Computed values

V2W (space group Fd-3m), Fe substituting for W, 25% Fe; HISS; electronic density of states near the Fermi level (within about 0.4 eV) 0.382 states/eV per atom; electron spin polarization in an energy window around E_F 39.85 %; total spin moment m_s of the cell 3.996 Bohr magnetons; largest on-site spin moment 3.640 Bohr magnetons
BaMnS₂O₈ (space group P321, trigonal), Oᵢ× defect, 36-atom supercell, referenced to the pure elements; BEEF-vdW (remark: doubtful: it includes the strain energy of another functional's geometry); defect formation energy 2.22 eV
Sc₄C₃ (space group I4̄3d, cubic), Sr_Sc defect, 1 out of 16; HSE06 hybrid DFT; theoretical largest gap near E_F 1.084 eV; theoretical energy gap between occupied and unoccupied states 0.000 eV
YSc₂ZrSb₂ (space group I4mm, tetragonal); r2SCAN+SOC (remark: doubtful: it includes the strain energy of another functional's geometry); E_form -0.86 eV/atom